Calculated properties

crystal	case	theory	result
gas-phase ligand exchange Sc(MeCp)3 + AlH3 → ScH(MeCp)2 + AlH2(MeCp)	-	ωB97X-D3(BJ)	Sc-H distance (new bond in the first product) 1.83 Å; Sc-H Mayer bond order (new bond in the first product) 0.97; Hirshfeld charge on the Sc in the first product 0.39 e; Al-C distance (new bond in the second product) 2.22 Å; Al-C Mayer bond order (new bond in the second product) 1.86; Hirshfeld charge on the Al in the second product 0.39 e
gaseous ScH⁺	doublet, cation of: scandium monohydride	ωB97X-D3(BJ)	Sc-H distance 1.779 Å